With r2SCAN meta-GGA, we obtain for NdOs$_4$B$_4$ (P4$_2$/n, No. 86) a 5d orbital population per Nd atom (occupied states) of 2.1, a centre of gravity of the occupied Nd 5d states with respect to the Fermi energy of -2.95 eV, a 5d orbital population per Os atom (occupied states) of 6.8, a centre of gravity of the occupied Os 5d states with respect to the Fermi energy of -3.52 eV, a 2p orbital population per B atom (occupied states) of 2.5 and a centre of gravity of the occupied B 2p states with respect to the Fermi energy of -4.76 eV.

Calculations on Zr$_2$RuAg (P4/mmm, No. 123) with r2SCAN meta-GGA yield a 4d orbital population per Zr atom (occupied states) of 3.0, a centre of gravity of the occupied Zr 4d states with respect to the Fermi energy of -2.34 eV, a 4d orbital population per Ru atom (occupied states) of 7.4, a centre of gravity of the occupied Ru 4d states with respect to the Fermi energy of -2.86 eV, a 4d orbital population per Ag atom (occupied states) of 9.7 and a centre of gravity of the occupied Ag 4d states with respect to the Fermi energy of -5.38 eV.

Calculations on Sc$_2$Ir$_3$Ga$_9$ (Cmcm, No. 63) with r2SCAN meta-GGA yield a 4p orbital population per Ga atom (occupied states) of 2.2 and a centre of gravity of the occupied Ga 4p states with respect to the Fermi energy of -4.10 eV.

Calculations on AgRuTeO$_6$ (P$\bar{3}$1c, No. 163) with r2SCAN meta-GGA yield a 5p orbital population per Te atom (occupied states) of 1.2, a band center ε_5p − E$_{VBM}$ of occupied Te states of -6.67 eV, a 2p orbital population per O atom (occupied states) of 4.9 and a band center ε_2p − E$_{VBM}$ of occupied O states of -4.02 eV.